Relaxed structures from a DFT study of HCO adsorbed on Ir(111) precovered with 1.9 (EtCp) per nm²

They can include metastable forms and reference structures, such as a clean host or a free molecule. Learned potentials proposed many of the starting structures, and made any amorphous part.

A slab (C22H28Ir150O), relaxed in rev-vdW-DF2 with the first 100 atoms held:
201
Lattice="13.643 0 0 -6.8215 11.8152 0 0 0 30" pbc="T T F"
Ir 1.364 0.788 6
Ir 4.093 0.788 6
Ir 6.821 0.788 6
Ir 9.55 0.788 6
Ir 12.279 0.788 6
Ir 0 3.151 6
Ir 2.729 3.151 6
Ir 5.457 3.151 6
Ir 8.186 3.151 6
Ir 10.914 3.151 6
Ir -1.364 5.514 6
Ir 1.364 5.514 6
Ir 4.093 5.514 6
Ir 6.822 5.514 6
Ir 9.55 5.514 6
Ir -2.729 7.877 6
Ir 0 7.877 6
Ir 2.729 7.877 6
Ir 5.457 7.877 6
Ir 8.186 7.877 6
Ir -4.093 10.24 6
Ir -1.364 10.24 6
Ir 1.364 10.24 6
Ir 4.093 10.24 6
Ir 6.822 10.24 6
Ir 0 0 8.228
Ir 2.729 0 8.228
Ir 5.457 0 8.228
Ir 8.186 0 8.228
Ir 10.914 0 8.228
Ir -1.364 2.363 8.228
Ir 1.364 2.363 8.228
Ir 4.093 2.363 8.228
Ir 6.822 2.363 8.228
Ir 9.55 2.363 8.228
Ir -2.729 4.726 8.228
Ir 0 4.726 8.228
Ir 2.729 4.726 8.228
Ir 5.457 4.726 8.228
Ir 8.186 4.726 8.228
Ir -4.093 7.089 8.228
Ir -1.364 7.089 8.228
Ir 1.364 7.089 8.228
Ir 4.093 7.089 8.228
Ir 6.821 7.089 8.228
Ir -5.457 9.452 8.228
Ir -2.729 9.452 8.228
Ir 0 9.452 8.228
Ir 2.729 9.452 8.228
Ir 5.457 9.452 8.228
Ir 0 1.575 10.456
Ir 2.729 1.575 10.456
Ir 5.457 1.575 10.456
Ir 8.186 1.575 10.456
Ir 10.914 1.575 10.456
Ir -1.364 3.938 10.456
Ir 1.364 3.938 10.456
Ir 4.093 3.938 10.456
Ir 6.822 3.938 10.456
Ir 9.55 3.938 10.456
Ir -2.729 6.301 10.456
Ir 0 6.301 10.456
Ir 2.729 6.301 10.456
Ir 5.457 6.301 10.456
Ir 8.186 6.301 10.456
Ir -4.093 8.665 10.456
Ir -1.364 8.665 10.456
Ir 1.364 8.665 10.456
Ir 4.093 8.665 10.456
Ir 6.821 8.665 10.456
Ir -5.457 11.027 10.456
Ir -2.729 11.027 10.456
Ir 0 11.027 10.456
Ir 2.729 11.027 10.456
Ir 5.457 11.027 10.456
Ir 1.364 0.788 12.684
Ir 4.093 0.788 12.684
Ir 6.821 0.788 12.684
Ir 9.55 0.788 12.684
Ir 12.279 0.788 12.684
Ir 0 3.151 12.684
Ir 2.729 3.151 12.684
Ir 5.457 3.151 12.684
Ir 8.186 3.151 12.684
Ir 10.914 3.151 12.684
Ir -1.364 5.514 12.684
Ir 1.364 5.514 12.684
Ir 4.093 5.514 12.684
Ir 6.822 5.514 12.684
Ir 9.55 5.514 12.684
Ir -2.729 7.877 12.684
Ir 0 7.877 12.684
Ir 2.729 7.877 12.684
Ir 5.457 7.877 12.684
Ir 8.186 7.877 12.684
Ir -4.093 10.24 12.684
Ir -1.364 10.24 12.684
Ir 1.364 10.24 12.684
Ir 4.093 10.24 12.684
Ir 6.822 10.24 12.684
Ir 0.017 0.008 14.918
Ir 5.453 0.011 14.911
Ir 8.183 0.013 14.896
Ir 4.099 2.35 14.913
Ir -1.361 2.36 14.892
Ir 1.35 2.354 14.895
Ir 6.82 2.36 14.909
Ir 9.531 2.351 14.916
Ir -2.71 4.717 14.928
Ir 0 4.724 14.91
Ir 2.737 4.739 14.902
Ir 5.465 4.726 14.896
Ir 8.184 4.723 14.896
Ir -4.088 7.112 14.914
Ir -1.357 7.091 14.891
Ir 1.369 7.091 14.905
Ir 4.078 7.081 14.908
Ir 6.825 7.099 14.898
Ir -2.742 9.447 14.906
Ir 2.71 9.439 14.91
Ir -5.453 9.455 14.919
Ir 0.015 9.453 14.921
Ir 5.464 9.452 14.905
Ir -4.103 11.81 14.9
Ir 4.096 11.808 14.883
Ir 1.406 3.922 17.031
Ir 4.083 3.952 17.044
Ir 4.116 8.685 17.049
Ir -2.722 11.032 17.044
Ir 0.002 11.014 17.049
Ir 5.424 11.043 17.049
Ir 10.891 1.548 17.056
Ir 2.716 1.583 17.066
Ir -1.389 3.958 17.137
Ir 9.565 3.954 17.05
Ir -2.725 6.308 17.066
Ir -0.015 6.306 17.12
Ir 5.47 6.298 17.065
Ir 8.182 6.282 17.055
Ir -1.375 8.674 17.051
Ir 2.74 11.042 17.06
Ir 6.834 3.966 17.153
Ir 6.802 8.642 17.155
Ir -5.472 11.052 17.248
Ir -0.015 1.623 17.259
Ir 5.426 1.575 17.255
Ir 8.209 1.582 17.331
Ir 2.752 6.288 17.265
Ir -4.078 8.639 17.33
Ir 1.366 8.693 17.313
C -0.339 2.309 19.046
C 5.584 2.501 19.247
O -0.972 3.397 19.222
C 6.795 3.378 19.196
C 0.452 6.539 19.178
C 7.321 8.962 19.196
C 7.477 10.448 19.25
C 5.986 1.121 19.303
C 7.473 1.091 19.34
C 1.821 5.946 19.253
C 2.8 6.996 19.314
C 0.671 8.015 19.29
C -3.999 9.516 19.341
C -4.771 10.787 19.306
C 7.969 2.444 19.358
C 2.082 8.311 19.367
C 8.718 8.409 19.352
H -2.764 6.493 19.507
H 4.627 2.87 19.621
H 9.705 3.701 19.601
H 1.986 4.935 19.628
H 8.361 6.311 19.628
H 6.677 11.09 19.625
H 5.389 0.319 19.74
H 10.551 1.29 19.681
H -0.096 8.671 19.711
H -4.378 11.711 19.734
H 8.003 0.256 19.797
H 6.788 4.267 19.842
H -0.332 6.079 19.793
H 3.79 6.884 19.762
H 6.551 8.521 19.846
H -3.002 9.474 19.784
H 3.707 9.626 19.854
H -0.009 1.798 19.98
H 2.112 10.364 19.97
C 8.898 7.135 20.146
C 9.168 2.904 20.156
C 2.669 9.438 20.181
C -3.315 6.71 20.445
C 10.146 1.812 20.569
H -2.759 7.49 20.989
H 10.992 2.244 21.12
H 8.765 3.397 21.064
H -3.3 5.793 21.054
H 8.355 7.29 21.1
H 9.662 1.059 21.212
C 2.63 9.127 21.683
H 3.199 8.215 21.919
H 1.596 8.976 22.029
H 3.067 9.955 22.262

A slab (C22H28Ir150O), relaxed in rev-vdW-DF2 with the first 100 atoms held:
201
Lattice="13.643 0 0 -6.8215 11.8152 0 0 0 30" pbc="T T F"
Ir 1.364 0.788 6
Ir 4.093 0.788 6
Ir 6.821 0.788 6
Ir 9.55 0.788 6
Ir 12.279 0.788 6
Ir 0 3.151 6
Ir 2.729 3.151 6
Ir 5.457 3.151 6
Ir 8.186 3.151 6
Ir 10.914 3.151 6
Ir -1.364 5.514 6
Ir 1.364 5.514 6
Ir 4.093 5.514 6
Ir 6.822 5.514 6
Ir 9.55 5.514 6
Ir -2.729 7.877 6
Ir 0 7.877 6
Ir 2.729 7.877 6
Ir 5.457 7.877 6
Ir 8.186 7.877 6
Ir -4.093 10.24 6
Ir -1.364 10.24 6
Ir 1.364 10.24 6
Ir 4.093 10.24 6
Ir 6.822 10.24 6
Ir 0 0 8.228
Ir 2.729 0 8.228
Ir 5.457 0 8.228
Ir 8.186 0 8.228
Ir 10.914 0 8.228
Ir -1.364 2.363 8.228
Ir 1.364 2.363 8.228
Ir 4.093 2.363 8.228
Ir 6.822 2.363 8.228
Ir 9.55 2.363 8.228
Ir -2.729 4.726 8.228
Ir 0 4.726 8.228
Ir 2.729 4.726 8.228
Ir 5.457 4.726 8.228
Ir 8.186 4.726 8.228
Ir -4.093 7.089 8.228
Ir -1.364 7.089 8.228
Ir 1.364 7.089 8.228
Ir 4.093 7.089 8.228
Ir 6.821 7.089 8.228
Ir -5.457 9.452 8.228
Ir -2.729 9.452 8.228
Ir 0 9.452 8.228
Ir 2.729 9.452 8.228
Ir 5.457 9.452 8.228
Ir 0 1.575 10.456
Ir 2.729 1.575 10.456
Ir 5.457 1.575 10.456
Ir 8.186 1.575 10.456
Ir 10.914 1.575 10.456
Ir -1.364 3.938 10.456
Ir 1.364 3.938 10.456
Ir 4.093 3.938 10.456
Ir 6.822 3.938 10.456
Ir 9.55 3.938 10.456
Ir -2.729 6.301 10.456
Ir 0 6.301 10.456
Ir 2.729 6.301 10.456
Ir 5.457 6.301 10.456
Ir 8.186 6.301 10.456
Ir -4.093 8.665 10.456
Ir -1.364 8.665 10.456
Ir 1.364 8.665 10.456
Ir 4.093 8.665 10.456
Ir 6.821 8.665 10.456
Ir -5.457 11.027 10.456
Ir -2.729 11.027 10.456
Ir 0 11.027 10.456
Ir 2.729 11.027 10.456
Ir 5.457 11.027 10.456
Ir 1.364 0.788 12.684
Ir 4.093 0.788 12.684
Ir 6.821 0.788 12.684
Ir 9.55 0.788 12.684
Ir 12.279 0.788 12.684
Ir 0 3.151 12.684
Ir 2.729 3.151 12.684
Ir 5.457 3.151 12.684
Ir 8.186 3.151 12.684
Ir 10.914 3.151 12.684
Ir -1.364 5.514 12.684
Ir 1.364 5.514 12.684
Ir 4.093 5.514 12.684
Ir 6.822 5.514 12.684
Ir 9.55 5.514 12.684
Ir -2.729 7.877 12.684
Ir 0 7.877 12.684
Ir 2.729 7.877 12.684
Ir 5.457 7.877 12.684
Ir 8.186 7.877 12.684
Ir -4.093 10.24 12.684
Ir -1.364 10.24 12.684
Ir 1.364 10.24 12.684
Ir 4.093 10.24 12.684
Ir 6.822 10.24 12.684
Ir 0.006 0.006 14.909
Ir 5.453 0.014 14.907
Ir 8.183 0.012 14.898
Ir 9.531 2.349 14.915
Ir -1.359 2.359 14.892
Ir 1.35 2.355 14.896
Ir 4.098 2.35 14.916
Ir 6.819 2.359 14.911
Ir -2.71 4.716 14.926
Ir 0.001 4.721 14.911
Ir 2.736 4.741 14.906
Ir 5.465 4.724 14.897
Ir 8.183 4.723 14.898
Ir -4.093 7.108 14.905
Ir -1.358 7.089 14.891
Ir 1.368 7.09 14.904
Ir 4.077 7.081 14.911
Ir 6.824 7.108 14.904
Ir -2.741 9.442 14.914
Ir 2.71 9.44 14.91
Ir 5.468 9.44 14.921
Ir 0.013 9.455 14.918
Ir 8.184 9.451 14.913
Ir -4.097 11.813 14.896
Ir 4.096 11.808 14.883
Ir 1.406 3.921 17.035
Ir 4.082 3.956 17.049
Ir 9.565 3.961 17.049
Ir 8.183 6.279 17.048
Ir 0.003 11.019 17.046
Ir 10.895 1.542 17.056
Ir 2.715 1.571 17.074
Ir -1.388 3.951 17.135
Ir -2.725 6.305 17.058
Ir -0.02 6.299 17.115
Ir 5.46 6.29 17.058
Ir -1.38 8.676 17.052
Ir 4.101 8.682 17.053
Ir -2.721 11.037 17.051
Ir 2.738 11.039 17.063
Ir 5.424 11.044 17.052
Ir -5.458 11.06 17.131
Ir 6.837 3.965 17.159
Ir -0.011 1.607 17.271
Ir 5.426 1.579 17.26
Ir 8.213 1.581 17.327
Ir 2.751 6.289 17.303
Ir -4.067 8.664 17.303
Ir 1.357 8.688 17.282
Ir 6.799 8.657 17.277
C -0.327 2.314 19.049
O -0.964 3.4 19.219
C 6.808 3.363 19.201
C 0.418 6.553 19.175
C -5.482 10.508 19.185
C 6.003 1.106 19.305
C 7.49 1.074 19.338
C 5.598 2.484 19.254
C 1.792 5.976 19.273
C 0.619 8.033 19.268
C 7.463 8.219 19.318
C 2.025 8.325 19.328
C -4.285 9.62 19.282
C 6.99 9.577 19.267
C 7.984 2.429 19.358
C 2.777 7.027 19.364
C -4.682 8.236 19.362
H 4.641 2.849 19.635
H 9.714 3.694 19.603
H 5.405 0.302 19.737
H 10.579 1.294 19.666
H 1.956 4.972 19.672
H -0.158 8.693 19.658
H 6.03 9.907 19.67
H -3.337 9.986 19.683
H 8.025 0.232 19.779
H -0.371 6.093 19.784
H 9.425 6.188 19.814
H 6.909 7.392 19.764
H 2.446 9.224 19.785
H -5.499 11.404 19.819
H 6.806 4.249 19.852
H 4.56 5.978 19.934
H 4.72 7.739 19.889
H 0.016 1.814 19.983
H -2.856 7.297 19.975
C 9.183 2.892 20.156
C 4.042 6.921 20.182
C -3.937 7.195 20.165
C 10.169 1.804 20.558
H 11.01 2.236 21.117
H 8.779 3.377 21.068
H 9.69 1.04 21.191
C 3.748 6.992 21.687
C -4.229 7.33 21.666
H 8.34 7.204 21.878
H 3.099 6.162 22.002
H 3.243 7.934 21.951
H -3.927 8.319 22.043
H -3.682 6.564 22.236
H 4.681 6.936 22.268

A slab (C22H28Ir150O), relaxed in rev-vdW-DF2 with the first 100 atoms held:
201
Lattice="13.643 0 0 -6.8215 11.8152 0 0 0 30" pbc="T T F"
Ir 1.364 0.788 6
Ir 4.093 0.788 6
Ir 6.821 0.788 6
Ir 9.55 0.788 6
Ir 12.279 0.788 6
Ir 0 3.151 6
Ir 2.729 3.151 6
Ir 5.457 3.151 6
Ir 8.186 3.151 6
Ir 10.914 3.151 6
Ir -1.364 5.514 6
Ir 1.364 5.514 6
Ir 4.093 5.514 6
Ir 6.822 5.514 6
Ir 9.55 5.514 6
Ir -2.729 7.877 6
Ir 0 7.877 6
Ir 2.729 7.877 6
Ir 5.457 7.877 6
Ir 8.186 7.877 6
Ir -4.093 10.24 6
Ir -1.364 10.24 6
Ir 1.364 10.24 6
Ir 4.093 10.24 6
Ir 6.822 10.24 6
Ir 0 0 8.228
Ir 2.729 0 8.228
Ir 5.457 0 8.228
Ir 8.186 0 8.228
Ir 10.914 0 8.228
Ir -1.364 2.363 8.228
Ir 1.364 2.363 8.228
Ir 4.093 2.363 8.228
Ir 6.822 2.363 8.228
Ir 9.55 2.363 8.228
Ir -2.729 4.726 8.228
Ir 0 4.726 8.228
Ir 2.729 4.726 8.228
Ir 5.457 4.726 8.228
Ir 8.186 4.726 8.228
Ir -4.093 7.089 8.228
Ir -1.364 7.089 8.228
Ir 1.364 7.089 8.228
Ir 4.093 7.089 8.228
Ir 6.821 7.089 8.228
Ir -5.457 9.452 8.228
Ir -2.729 9.452 8.228
Ir 0 9.452 8.228
Ir 2.729 9.452 8.228
Ir 5.457 9.452 8.228
Ir 0 1.575 10.456
Ir 2.729 1.575 10.456
Ir 5.457 1.575 10.456
Ir 8.186 1.575 10.456
Ir 10.914 1.575 10.456
Ir -1.364 3.938 10.456
Ir 1.364 3.938 10.456
Ir 4.093 3.938 10.456
Ir 6.822 3.938 10.456
Ir 9.55 3.938 10.456
Ir -2.729 6.301 10.456
Ir 0 6.301 10.456
Ir 2.729 6.301 10.456
Ir 5.457 6.301 10.456
Ir 8.186 6.301 10.456
Ir -4.093 8.665 10.456
Ir -1.364 8.665 10.456
Ir 1.364 8.665 10.456
Ir 4.093 8.665 10.456
Ir 6.821 8.665 10.456
Ir -5.457 11.027 10.456
Ir -2.729 11.027 10.456
Ir 0 11.027 10.456
Ir 2.729 11.027 10.456
Ir 5.457 11.027 10.456
Ir 1.364 0.788 12.684
Ir 4.093 0.788 12.684
Ir 6.821 0.788 12.684
Ir 9.55 0.788 12.684
Ir 12.279 0.788 12.684
Ir 0 3.151 12.684
Ir 2.729 3.151 12.684
Ir 5.457 3.151 12.684
Ir 8.186 3.151 12.684
Ir 10.914 3.151 12.684
Ir -1.364 5.514 12.684
Ir 1.364 5.514 12.684
Ir 4.093 5.514 12.684
Ir 6.822 5.514 12.684
Ir 9.55 5.514 12.684
Ir -2.729 7.877 12.684
Ir 0 7.877 12.684
Ir 2.729 7.877 12.684
Ir 5.457 7.877 12.684
Ir 8.186 7.877 12.684
Ir -4.093 10.24 12.684
Ir -1.364 10.24 12.684
Ir 1.364 10.24 12.684
Ir 4.093 10.24 12.684
Ir 6.822 10.24 12.684
Ir 2.735 0.002 14.918
Ir 10.909 -0.001 14.888
Ir -1.369 2.37 14.895
Ir 1.379 2.358 14.909
Ir 4.084 2.359 14.898
Ir 6.835 2.354 14.918
Ir 9.537 2.366 14.929
Ir -0.01 4.722 14.894
Ir 2.73 4.739 14.899
Ir 5.456 4.742 14.898
Ir 8.201 4.725 14.896
Ir 10.911 4.726 14.908
Ir -4.08 7.085 14.907
Ir -1.386 7.083 14.921
Ir 1.371 7.073 14.912
Ir 4.093 7.084 14.916
Ir 6.807 7.077 14.92
Ir 0.003 9.449 14.884
Ir 2.73 9.446 14.9
Ir 5.452 9.447 14.894
Ir -5.454 9.462 14.901
Ir -2.721 9.472 14.912
Ir -6.817 11.809 14.904
Ir -1.371 11.806 14.905
Ir 1.365 11.802 14.891
Ir 10.932 1.535 17.045
Ir -0.027 1.582 17.046
Ir 5.469 1.598 17.035
Ir 4.099 3.933 17.039
Ir 8.173 6.313 17.045
Ir -4.093 8.659 17.049
Ir 1.339 8.651 17.039
Ir 6.842 8.685 17.049
Ir 8.161 1.611 17.121
Ir -1.343 3.918 17.146
Ir 1.346 3.944 17.059
Ir 6.81 3.941 17.056
Ir 0.008 6.303 17.057
Ir -1.35 8.681 17.076
Ir 4.101 8.688 17.144
Ir 5.434 11.032 17.075
Ir 2.715 1.611 17.243
Ir 9.539 3.933 17.245
Ir -5.475 11.014 17.169
Ir 0.022 10.996 17.167
Ir 2.733 11.018 17.188
Ir -2.723 6.325 17.293
Ir 2.698 6.292 17.268
Ir 5.487 6.312 17.311
Ir -2.707 11.009 17.319
C 1.368 11.42 18.75
O 8.174 0.885 19.091
C 2.046 1.05 19.248
C 10.408 3.591 19.236
C -1.841 4.156 19.204
C 4.081 8.096 19.195
C -4.945 11.38 19.202
C 4.209 0.101 19.326
C 3.446 1.376 19.287
C 9.443 4.652 19.304
C -2.052 5.644 19.268
C 3.305 5.828 19.309
C 4.793 5.815 19.33
C 10.185 5.943 19.325
C 2.882 7.203 19.262
C 5.268 7.177 19.327
C -3.551 10.822 19.356
H -1.43 8.863 19.549
H 1.263 1.701 19.639
H 10.212 2.581 19.608
H 6.876 8.569 19.635
H 1.37 10.72 19.609
H 3.856 2.296 19.707
H 8.448 4.548 19.741
H -1.278 6.293 19.684
H 1.926 7.556 19.654
H -3.968 8.762 19.688
H 5.211 0.058 19.758
H 2.718 5.021 19.75
H 5.349 4.989 19.781
H -3.879 6.827 19.802
H 4.072 8.995 19.825
H 7.3 6.878 19.928
H -5.713 10.952 19.861
H -0.788 2.474 20.002
H 0.152 3.975 19.989
C 6.5 7.622 20.074
C -0.852 3.559 20.195
C -3.392 9.569 20.181
C -1.973 9.113 20.483
H -1.395 9.895 21
H -1.981 8.22 21.126
H -3.918 9.769 21.137
C 6.22 7.816 21.57
C -1.246 3.812 21.656
H 5.455 8.587 21.741
H 11.408 3.385 21.88
H -1.287 4.889 21.88
H 5.866 6.88 22.029
H 7.136 8.128 22.095
H -0.518 3.353 22.342

A slab (C22H28Ir150O), relaxed in rev-vdW-DF2 with the first 100 atoms held:
201
Lattice="13.643 0 0 -6.8215 11.8152 0 0 0 30" pbc="T T F"
Ir 1.364 0.788 6
Ir 4.093 0.788 6
Ir 6.821 0.788 6
Ir 9.55 0.788 6
Ir 12.279 0.788 6
Ir 0 3.151 6
Ir 2.729 3.151 6
Ir 5.457 3.151 6
Ir 8.186 3.151 6
Ir 10.914 3.151 6
Ir -1.364 5.514 6
Ir 1.364 5.514 6
Ir 4.093 5.514 6
Ir 6.822 5.514 6
Ir 9.55 5.514 6
Ir -2.729 7.877 6
Ir 0 7.877 6
Ir 2.729 7.877 6
Ir 5.457 7.877 6
Ir 8.186 7.877 6
Ir -4.093 10.24 6
Ir -1.364 10.24 6
Ir 1.364 10.24 6
Ir 4.093 10.24 6
Ir 6.822 10.24 6
Ir 0 0 8.228
Ir 2.729 0 8.228
Ir 5.457 0 8.228
Ir 8.186 0 8.228
Ir 10.914 0 8.228
Ir -1.364 2.363 8.228
Ir 1.364 2.363 8.228
Ir 4.093 2.363 8.228
Ir 6.822 2.363 8.228
Ir 9.55 2.363 8.228
Ir -2.729 4.726 8.228
Ir 0 4.726 8.228
Ir 2.729 4.726 8.228
Ir 5.457 4.726 8.228
Ir 8.186 4.726 8.228
Ir -4.093 7.089 8.228
Ir -1.364 7.089 8.228
Ir 1.364 7.089 8.228
Ir 4.093 7.089 8.228
Ir 6.821 7.089 8.228
Ir -5.457 9.452 8.228
Ir -2.729 9.452 8.228
Ir 0 9.452 8.228
Ir 2.729 9.452 8.228
Ir 5.457 9.452 8.228
Ir 0 1.575 10.456
Ir 2.729 1.575 10.456
Ir 5.457 1.575 10.456
Ir 8.186 1.575 10.456
Ir 10.914 1.575 10.456
Ir -1.364 3.938 10.456
Ir 1.364 3.938 10.456
Ir 4.093 3.938 10.456
Ir 6.822 3.938 10.456
Ir 9.55 3.938 10.456
Ir -2.729 6.301 10.456
Ir 0 6.301 10.456
Ir 2.729 6.301 10.456
Ir 5.457 6.301 10.456
Ir 8.186 6.301 10.456
Ir -4.093 8.665 10.456
Ir -1.364 8.665 10.456
Ir 1.364 8.665 10.456
Ir 4.093 8.665 10.456
Ir 6.821 8.665 10.456
Ir -5.457 11.027 10.456
Ir -2.729 11.027 10.456
Ir 0 11.027 10.456
Ir 2.729 11.027 10.456
Ir 5.457 11.027 10.456
Ir 1.364 0.788 12.684
Ir 4.093 0.788 12.684
Ir 6.821 0.788 12.684
Ir 9.55 0.788 12.684
Ir 12.279 0.788 12.684
Ir 0 3.151 12.684
Ir 2.729 3.151 12.684
Ir 5.457 3.151 12.684
Ir 8.186 3.151 12.684
Ir 10.914 3.151 12.684
Ir -1.364 5.514 12.684
Ir 1.364 5.514 12.684
Ir 4.093 5.514 12.684
Ir 6.822 5.514 12.684
Ir 9.55 5.514 12.684
Ir -2.729 7.877 12.684
Ir 0 7.877 12.684
Ir 2.729 7.877 12.684
Ir 5.457 7.877 12.684
Ir 8.186 7.877 12.684
Ir -4.093 10.24 12.684
Ir -1.364 10.24 12.684
Ir 1.364 10.24 12.684
Ir 4.093 10.24 12.684
Ir 6.822 10.24 12.684
Ir 0.007 0.005 14.909
Ir 5.453 0.016 14.909
Ir 8.183 0.015 14.903
Ir 4.1 2.348 14.919
Ir -1.358 2.358 14.891
Ir 1.35 2.354 14.899
Ir 6.819 2.359 14.906
Ir 9.536 2.352 14.911
Ir -2.712 4.715 14.928
Ir 0 4.72 14.914
Ir 2.735 4.739 14.905
Ir 5.463 4.724 14.895
Ir 8.185 4.725 14.897
Ir -4.093 7.109 14.904
Ir -1.358 7.089 14.892
Ir 1.368 7.088 14.904
Ir 4.076 7.081 14.91
Ir 6.824 7.108 14.903
Ir -2.74 9.443 14.916
Ir 2.71 9.44 14.908
Ir 5.468 9.44 14.922
Ir -5.458 9.452 14.913
Ir 0.014 9.453 14.918
Ir -4.096 11.813 14.898
Ir 4.096 11.808 14.883
Ir 1.403 3.918 17.037
Ir 4.08 3.953 17.049
Ir 8.185 6.282 17.046
Ir -0.002 11.017 17.047
Ir 10.891 1.544 17.057
Ir 2.716 1.571 17.078
Ir -1.389 3.949 17.137
Ir 6.826 3.971 17.135
Ir 9.568 3.96 17.051
Ir -2.727 6.303 17.058
Ir -0.021 6.3 17.116
Ir 5.459 6.292 17.055
Ir -1.379 8.674 17.053
Ir 4.101 8.681 17.053
Ir -2.718 11.041 17.056
Ir 2.741 11.037 17.059
Ir 5.424 11.045 17.052
Ir -5.46 11.06 17.131
Ir -0.012 1.606 17.272
Ir 5.435 1.576 17.282
Ir 8.208 1.573 17.303
Ir 2.751 6.285 17.296
Ir -4.066 8.666 17.299
Ir 1.36 8.687 17.287
Ir 6.799 8.656 17.279
C -0.38 2.278 19.055
O -1.008 3.368 19.226
C 6.81 3.429 19.185
C 0.419 6.551 19.176
C -5.484 10.508 19.184
C 6.079 1.151 19.328
C 5.627 2.514 19.268
C 7.998 2.525 19.282
C 1.785 5.957 19.267
C 0.637 8.029 19.272
C 7.474 8.216 19.319
C 2.049 8.301 19.327
C -4.283 9.626 19.278
C 6.993 9.571 19.268
C 7.578 1.148 19.368
C 2.783 6.994 19.36
C -4.672 8.24 19.36
H 4.666 2.853 19.658
H 8.95 2.88 19.684
H 1.938 4.948 19.658
H -0.13 8.694 19.673
H 6.032 9.896 19.673
H -3.335 9.998 19.676
H 5.508 0.337 19.778
H 6.805 4.324 19.821
H -0.374 6.098 19.785
H 9.446 6.196 19.83
H 6.923 7.386 19.765
H 2.487 9.189 19.786
H -5.503 11.404 19.818
H 9.375 0.124 19.937
H 4.55 5.923 19.939
H 4.734 7.682 19.891
H 1.108 10.921 19.883
H -0.072 1.755 19.988
H -2.837 7.312 19.962
C 8.3 0.101 20.18
C 4.043 6.873 20.182
C -3.917 7.209 20.166
C 8.086 0.314 21.686
C 3.744 6.948 21.686
C -4.191 7.364 21.669
H 7.016 0.287 21.946
H 8.381 7.242 21.895
H 3.25 7.897 21.947
H 8.486 1.288 22.006
H 3.081 6.127 21.998
H -3.883 8.359 22.028
H -3.636 6.608 22.244
H 4.672 6.879 22.273
H 1.773 11.345 22.266
